Simulation summary

r²SCAN+rVV10 predicts that the band of the bend of OH bonded to Si and Zr (mixed with the Si-O stretch of OH bonded to Si; one mode per cell) at the reacting site after the step Zr-O-H* + Hf(NMe2)4 → Zr-O-Hf(NMe2)3* + HNMe2 (earlier: ZrCl4 binds at O-H and loses Cl as HCl, then H2O replaces the grafted group's Cl with OH, releasing HCl (three times)) on α-cristobalite SiO<sub>2</sub>(101) surface with 4.9 single silanol groups per nm² (computational cell 1.6 nm² in area) (remark: not checked against measurements; the product may have lower forms) has an out-of-plane IR intensity per cell of 3.8 km/mol.